DFT results

Al2Se2S3 (C2/m) by HSE06+D3(BJ) -> formation energy -0.73 eV/atom
trirutile-type Ta2NiO6 by DFT (r2SCAN) -> formation energy -2.69 eV/atom